Simulation summary

* MnGa2S4 [I-4], neutral Ga vacancy (site 1 of 2), 35-atom cell: DFT (PBE) total magnetic moment per cell 22 Bohr magnetons, highest spin magnetic moment among all atomic sites 4.111 Bohr magnetons
* In₄TeSeS₂ [Pm], 2D sheet, 1 ML: DFT-LDA electron effective mass m* 0.19 m0
* BiSbSTe₂ [Cm]: r²SCAN+rVV10 (remark: doubtful: it includes the strain energy of another functional's geometry) enthalpy of formation -0.3 eV atom⁻¹
* (1 0 1)-oriented ZnIn₂ surface [I4/mcm], film 8.7 angstroms in thickness: DFT (PBE) D(E) averaged from about 0.2 eV below to about 0.2 eV above EF 0.475 states/eV per atom